DFT results

Fe2CoPt (P4/mmm)
functional: r²SCAN+rVV10
net magnetic moment μ: 0.00 Bohr magnetons per atom